DFT results

Al3P2As [P3m1, no. 156] | PET-OMAD-S (machine-learned potential) | bulk modulus: 78 GPa